Compound & Space group & Case & Method & Remark & Result \\
\hline
a-In–Ga–Zn–O with cation ratio In:Ga:Zn = 1:3:2 & - & O atom (bonded to 1 In, 1 Ga and 1 Zn; 2.94 Å from the defect) at an O vacancy with one H 3.8 Å away (charge -1; as H on metal; the missing O was bonded to 3 Ga; the metals nearest to the vacant site are Ga at 1.4 Å, In at 2.1 Å, Zn at 2.4 Å, Ga at 3.3 Å and Ga at 3.4 Å) & r2SCAN & such values missed their lab check; a learned potential made the glass; metals trap two of the electrons, and in HSE06 such forms are almost never as stable as charge +1 & ¹⁷O quadrupolar coupling constant C_Q 5.12 MHz; EFG asymmetry parameter η 0.28 \\
Ta & P42/mnm & Li migration by the interstitial mechanism & r2SCAN & this method missed its lab check & energy of the highest transition state relative to the substitutional impurity 2.18 eV \\
RhAl & Pm-3m & Ru migration by the vacancy mechanism, on Rh's site, paired with a vacancy of Rh, rich limits set by the pure elements or spontaneous vacancies, ignoring other compounds & r2SCAN & this method missed its lab check; diffusion in real samples may be far faster & activation energy for diffusion including vacancy formation in the rhodium-rich limit 6.03 eV; activation energy for diffusion including vacancy formation in the aluminum-rich limit 4.25 eV \\
OH-terminated amorphous InGaZnO₄ (6.9 OH nm⁻²) & - & surface O atom (bonded to W of the adsorbate; accepting an H bond from O; 1.2 Å below the adsorbate-free surface's top heavy atom) beside the adsorbed product of the step O-H* + O-W(NtBu)2(NMe2)* → (O)2W(NtBu)2* + HNMe2 (earlier: W(NtBu)2(NMe2)2 binds at O-H and loses NMe2 as HNMe2), adsorbed at a surface density of 0.86 × 10¹⁴ per cm² & HSE06 ΔSCF on r2SCAN+rVV10 geometries & its lab check passed, but had no case like this; one small patch, and a learned potential made the glass; the surface is metastable, as it has a lower form; the product may have lower forms & binding energy Eb of the oxygen 1s level with respect to the vacuum level of the surface without adsorbates (calibrated to one measured line) 534.76 eV; O 1s CLS relative to the substrate component 0.23 eV \\
α-Al₂O₃ & - & pair made of a substitutional Ga impurity at the Al site and an O interstitial, charge +1, spin 1/2, about C1 symmetry, nucleus: O with 4 Al at 1.85 to 2.05 Å, 2.26 Å from the atom with the most spin & PBEsol on HSE06 geometries & - & ¹⁷O A_iso -20.6 MHz; anisotropic ¹⁷O hyperfine coupling constant b (A∥ = a + 2b) -23.1 MHz; ¹⁷O nuclear quadrupole coupling e²Qq/h 1.18 MHz; net unpaired spin inside the atomic Voronoi polyhedron 0.140 electrons \\
product complex of the gas-phase ligand exchange Ni(acac)2 + AlI3 → Ni(acac)I + Al(acac)I2 & - & triplet; acac: acetylacetonate & PW6B95-D3(BJ)//ωB97X-D3(BJ) & not checked against measurements; a ground state's spin is unsure & H_rel (298 K, separated reactants as zero) -208.5 kJ/mol \\
gaseous YCl2(NiPr2) & - & name: dichloro(diisopropylamido)yttrium & ωB97X-D3(BJ) & - & energy of zero-point vibrations 5.359 eV \\
molybdenum interstitial in amorphous WO₃ & - & charge state +6, averaged over cells & RPA on r2SCAN's orbitals & not checked against measurements; a learned potential made the glass; a saddle is unconfirmed; a lower path may be missing; the glass settles at the lowest site, which raises the barrier; from 1 of 2 cells & shift relative to r2SCAN in the migration barrier over 10 Å from the lowest site -0.50 eV \\
amorphous Ga-Zn-O with Ga:Zn = 2:1 & - & 11 O atoms (those within 4 Å of the defect) at an O vacancy (charge 0; the missing O was bonded to 2 Ga and 1 Zn; nearest metals Ga at 1.2 Å, Ga at 1.5 Å, Zn at 2.7 Å, Ga at 3.5 Å and Zn at 3.6 Å) & r2SCAN & not checked against measurements; a learned potential made the glass; includes a lasting rearrangement of the glass & site-averaged initial-state O 1s CLBE shift relative to the same sites without the defect 0.06 eV \\
ordered Hf₀.₅Zr₀.₅O₂ & Pc & substitutional Sc impurity at the Hf site, spin-polarized, total moment 2 μB at charge state +1 and 1 μB at charge state 0 & DD-r2SCAN & the same atoms are lower as another defect; the host itself traps this carrier about as well & charge-state transition level (1+/0) referenced to the VBM 0.91 eV; charge-state transition level (1+/0) under the CBM 5.42 eV \\
O vacancy with 2 La in place of Hf and Zr beside it near the interface of orthorhombic Hf0.5Zr0.5O2(100) on amorphous Al2O3 & - & 0.0 Å from interface 1 on the amorphous Al₂O₃ side & HSE06 & one site in one model & net spin moment of the cell at charge -2 0.00 μ_B \\
interstitial oxygen near the interface between amorphous ZrO₂ and the underlying amorphous Al₂O₃ & - & in a-Al₂O₃, 5.5 Å from interface 1, nearest neighbours 2 Al + 1 O (q = 0) and 4 Al (q = -2), EF at the top of the a-ZrO₂ valence band, vs. O₂ molecules & HISS & one site in one model; includes a wider rearrangement of the stack; not checked against measurements & formation energy (q = -1) 3.74 eV; formation energy (q = -2) 6.00 eV \\
polar orthorhombic (Pca21) Hf0.5Zr0.5O2 with Sc on 3.12% of the cation sites and H on 1.56% of the anion sites & - & stress-free, one quasi-random Zr16Hf15ScO63H cell, single domain, axis 1 the long one and 3 along the polarization as counted from fluorite & HSE06 & not checked against measurements & stiffness tensor element c11 366 GPa; stiffness tensor element c22 407 GPa; stiffness tensor element c33 403 GPa; stiffness tensor element c23 131 GPa; stiffness tensor element c13 104 GPa; stiffness tensor element c12 139 GPa \\
O-covered Ir(111) (0.25 ML, fcc sites, 2×2) & - & surface Ir atom (bonded to 9 Ir, and to O of the adsorbate; 1.2 Å below the adsorbate-free surface's top heavy atom) beside reacted MoOCl4 (split into Cl3MoO (on Ir and O) and Cl (on Ir)), adsorbed at a surface density of 0.98 × 10¹⁴ per cm² & r2SCAN+rVV10 & other products may be lower & length of the shortest iridium–iridium bond 2.68 Å; d_max(Ir–Ir) 2.76 Å; surface–adsorbate Ir–O bond length 2.06 Å \\
Ru(Me-amd)2(CO)2 adsorbed on Ru(10-15) precovered with 1.8 Me-amd per nm² & - & 1.69 nm² cell, Me-amd: N,N'-dimethylacetamidinate & optB88-vdW//rev-vdW-DF2 & the same calculation in rev-vdW-DF2 missed its lab check on clean surfaces; an adsorbed state may be short-lived; it binds differently on the clean surface & shift in adsorption energy vs. the clean surface (positive if weaker) 1.45 eV \\
F-43m InP host with titanium incorporated at 3.12% of the indium lattice positions (6.1×10²⁰ cm⁻³) & - & q = 0 dopants in a periodic supercell, undoped-host r2SCAN+rVV10 lattice parameters, -42m site symmetry, scalar-relativistic & TASK on r2SCAN geometries & not checked against measurements; another form is close in energy, and other methods may prefer it & theoretical average energy of the second-lowest in-gap majority-spin Ti d state, referenced to the valence band maximum 1.52 eV; theoretical bottom of the second-lowest majority-spin Ti d level in the gap (above the valence band edge) 1.48 eV; theoretical top of the second-lowest majority-spin Ti d level in the gap (above the valence band edge) 1.55 eV; filling of the second-lowest spin-majority Ti d state in the bandgap 0.0 %; share on Ti of the second-lowest majority-spin Ti d level in the gap 79 % \\
ordered AlSb₀.₇₅As₀.₂₅ & P4̄3m & substitutional F impurity at the As site, chemically ordered alloy & DD-RSH-CAM & spin-orbit coupling matters here, and is left out & charge-state transition level (2+/0) referenced to the VBM 0.46 eV; charge-state transition level (2+/0) under the CBM 1.01 eV \\
monoclinic ZrO₂ & P2₁/c & pair made of a substitutional Ge impurity at the Zr site and a substitutional La impurity at the Zr site, charge 0, spin 1/2, about C1 symmetry, nucleus: Zr with 7 O at 2.02 to 2.37 Å, 2.13 Å from the atom with the most spin & DD-PBE0 on HSE06 geometries & a lower, rearranged state exists; the isotropic part lacks core polarization & anisotropic component (A∥ − A_iso)/2 of the ⁹¹Zr hyperfine tensor -0.69 MHz \\
polar orthorhombic (Pca21) Hf0.5Zr0.5O2 with Sc on 9.38% of the cation sites and P on 9.38% of the cation sites & - & stress-free, one quasi-random Hf13Zr13Sc3P3O64 cell, single domain, axis 1 the long one and 3 along the polarization as counted from fluorite & LDA & not checked against measurements & stiffness tensor element c11 303 GPa; stiffness tensor element c22 326 GPa; stiffness tensor element c33 346 GPa; stiffness tensor element c23 147 GPa; stiffness tensor element c13 111 GPa; stiffness tensor element c12 122 GPa \\
InAs (indium arsenide) & F4̄3m & under (111)[11̄0] shear, all other stress components relaxed & RPBE & - & τ_true at shear strain γ = 21% 3.32 GPa; τ_true at shear strain γ = 24.5% 3.60 GPa; τ_true at shear strain γ = 28% 3.77 GPa; τ_true at shear strain γ = 31.5% 3.86 GPa; τ_true at shear strain γ = 33.3% 3.89 GPa; τ_true at shear strain γ = 35% 3.86 GPa \\
clean m-HfO₂(001) & - & C atom (bonded to H, O and 2 C) of intact adsorbed AlMe2(OiPr), adsorbed at a surface density of 0.95 × 10¹⁴ per cm² & HSE06 ΔSCF on r2SCAN+rVV10 geometries & not checked against measurements; the surface is metastable, as it has a lower form; at best metastable, as a reacted form is lower; a bond of the surface opens & carbon 1s core-electron binding energy shift (ΔCEBE) relative to C bonded to H, O and 2 C in gaseous (CH3)2AlOCH(CH3)2 0.25 eV \\
hydrogen at an interstitial site near the junction of orthorhombic-phase HfO₂(100) and amorphous SiO₂ & - & on the a-SiO₂ side, 2.8 Å from interface 2, bonds: 1 O at charge +1, 1 Hf and 1 Si at charge -1 & HSE06 & one site in one model; its depth differs with its charge & net spin moment of the cell at charge -1 0.00 μ_B; nearest-neighbour distance of the H atom (H–Si), q = -1 1.637 Å; IAO-based partial atomic charge on H at total charge -1 -0.28 e \\
a-SiO₂ between two Mo(110) contacts (1.8 extra O/nm²) & - & Mo atom (bonded to 1 F at 2.14 Å, 1 O at 2.22 Å and 8 Mo at 2.65 to 3.17 Å; bonded to the added F; in the electrode's outer plane) at interstitial F (1.7 Å into the amorphous SiO2 from the electrode's outer plane) in a stack & PBEsol ΔSCF on r2SCAN geometries & atoms' shifts narrowly missed their lab check; one small model of the interface; the stack has a lower, rebuilt form & Mo 3d BE shift vs. the same atom without the defect 0.27 eV; contribution of initial-state effects to the molybdenum 3d XPS shift compared with the same atom without the defect 0.30 eV; final-state component of the Mo 3d CLS vs. the same atom in the defect-free cell -0.03 eV \\
3C-SiC & - & substitutional vanadium impurity at the Si site, 3C polytype, charge 0, spin 1/2, about D2d symmetry, nucleus: C with 4 Si at 1.89 Å, 3.61 Å from the atom with the most spin, mean of 8 alike & r2SCAN on HSE06 geometries & in a test radical the isotropic part was over 25% off the all-electron value & ¹³C Fermi contact term a 0.11 MHz; dipolar part of the ¹³C hyperfine interaction, (A∥ − A_iso)/2 0.45 MHz \\
InP & F-43m & ordered alloy with Ge on 1 of 8 In sites, neutral In7GeP8 cell of symmetry F-43m, in tension along [111], other stresses relaxed & RPBE & not checked against measurements; earlier instabilities weren't tested & ideal tensile strength σ_ideal at the first Cauchy stress maximum 8.68 GPa; ε_eng at peak tensile stress 16.3 %; relative change in theoretical tensile strength σth vs. the pure host -6.6 % \\
anatase TiO₂ (I41/amd) with Sb at 3.12% of the Ti positions and a dopant density of 9.1 × 10²⁰ /cm³ & - & neutral dopants in a periodic supercell, undoped r2SCAN lattice parameters, without SOC & LAK on r2SCAN geometries & the same calculation in HSE06 missed its lab check & electron optical mass parallel to c for the rigid-band host at equal carrier concentration 6.08 m₀; conductivity effective mass perpendicular to c (pristine host, rigid-band model, same electron density) 0.635 m₀ \\
SiO₂/Si₀.₇₅Ge₀.₂₅(001) strained to Si & - & Si dangling bond (backed by two Si and one Ge, a model of the Pb1 centre) with added OH (charge 0; 0.2 Å into the amorphous SiO2 from the interface; nearest its centre are O at 0.5 Å, H at 1.0 Å and Si at 1.3 Å) in a stack & PBEsol on HSE06 geometries & atoms' shifts narrowly missed their lab check; one small model of the interface; the alloy is an ordered stand-in & defect-induced initial-state Si 2p core-level shift for one atom 1.3 Å from the defect center 0.54 eV; defect-induced initial-state O 1s core-level shift for one atom 2.5 Å from the defect center 0.42 eV; defect-induced initial-state Si 2p core-level shift for one atom 2.9 Å from the defect center -0.11 eV; defect-induced initial-state Si 2p core-level shift for one atom 3.0 Å from the defect center -0.06 eV; defect-induced initial-state O 1s core-level shift for one atom 3.0 Å from the defect center 0.00 eV; defect-induced initial-state O 1s core-level shift for one atom 3.1 Å from the defect center -0.10 eV \\
gas-phase protolysis Sc(Me-amd)3 + H2O2 → Sc(Me-amd)2(OOH) + HMe-amd & - & HMe-amd: N,N'-dimethylacetamidine, Me-amd: N,N'-dimethylacetamidinate & transition-state theory with Eckart tunneling on ωB97M-V//ωB97X-D3(BJ) & this method missed its lab check on rates; overstated, as the saddle lies below the reactants & log10 of the per-collision reaction probability at 100 °C in the high-pressure limit -0.1; log10 of the per-collision reaction probability at 200 °C in the high-pressure limit -0.9; log10 of the per-collision reaction probability at 300 °C in the high-pressure limit -1.8; log10 of the per-collision reaction probability at 400 °C in the high-pressure limit -2.5 \\
solid Fe(C6H8P)(C5H5) (C6H8P has SMILES PCc1cc[cH-]c1) & - & molecular crystal, space group P21/c, 4 formula units per primitive cell & PBE0-D4//rev-vdW-DF2 & the same calculation in rev-vdW-DF2 missed its lab check on differences between like compounds & static sublimation energy without vibrational contributions 89.0 kJ/mol; enthalpy of sublimation at 298 K 84.1 kJ/mol; D4 contribution to ΔE_sub (static) 92.1 kJ/mol \\
clean Si₀.₅Ge₀.₅(100)-p(2×2) with buckled dimers & - & surface Si atom (bonded to 3 Ge, and to O of the adsorbate; 0.5 Å below the adsorbate-free surface's top heavy atom) beside intact adsorbed MoO2Cl2, adsorbed at a surface density of 0.82 × 10¹⁴ per cm² & r2SCAN+rVV10 & one random arrangement of the alloy; at best metastable, as a reacted form is lower & min. Si-Ge bond distance 2.41 Å; longest Si-Ge bond distance 2.50 Å; surface–adsorbate Si–O bond length 1.73 Å \\
short-circuited Ru(0001)/ZrO₂(111)/Ru(0001) capacitor with a polar Pca2_1 film & - & 6 cation planes thick, hcp Ru strained to fit the film, abrupt single-domain model, polarization counted from cubic fluorite, polarized from bottom to top, with one O vacancy just under cation plane 3 from the bottom (by its place in the cubic fluorite), on a site that is fourfold in the bulk, one per 46 Å², neutral cell, planes counted from the interface that the polarization points away from & r2SCAN+rVV10 & not checked against measurements & defect-induced band shift in cation layer 1 with respect to the Fermi level -0.04 eV; defect-induced band shift in cation layer 2 with respect to the Fermi level -0.06 eV; defect-induced band shift in cation layer 3 with respect to the Fermi level 0.06 eV; defect-induced band shift in cation layer 4 with respect to the Fermi level -0.11 eV; defect-induced band shift in cation layer 5 with respect to the Fermi level -0.06 eV; defect-induced band shift in cation layer 6 with respect to the Fermi level -0.01 eV \\
Mg_Al near the a-Al₂O₃/a-InGaZnO₄ interface & - & 0.5 Å deep in the a-Al₂O₃ layer measured from interface 2, bonded to 4 O & TASK & one site in one model; one charge is only metastable; the glass itself may hold the carrier; involves a charge at which the stack's own anions bond to each other; not converged with the cell's size; the same calculation in HSE06 missed its lab check & (+1/0) charge transition level above the VBM of amorphous InGaZnO₄ -0.11 eV \\